DFT results

rigid-ion Morse (force field) predicts that MnZrO3 [R3c, rhombohedral] (under biaxial strain of -3% in the (0001) plane) has a strain energy E_s of 19.02 meV per atom and a mean biaxial stress (tension positive) of -8.364 GPa.